First-principles data

[r²SCAN] SiO2/Si(001) interface, Si dangling bond (backed by three Si, a model of the Pb1 centre) near the interface, 0.6 Å into the Si from interface 2, total charge 0, reaction: Si-H + H2S → Si-SH + H2 (remark: one path at one site in one model; not checked against measurements): energy of the transition state relative to the neutral passivated site alone and H2S in the gas = 2.35 eV, energy of the final state relative to the neutral passivated site alone and H2S in the gas = 0.49 eV